We ran PBEsol on the (100) surface plane of Sc5In2Al intermetallic (space group I4/mmm) (6.7 Å film) and found that its theoretical band gap Eg is 0.00 eV.
We ran PBEsol+DMFT on In2V2O7 (indium vanadium oxide) (space group C2/m) and found that its long-time d-shell moment in the paramagnet (maximum over sites) is 0.777 Bohr magnetons, its largest equal-time local magnetic moment of any d shell is 1.600 Bohr magnetons and its quasi-particle mass in units of the bare band mass is 2.494.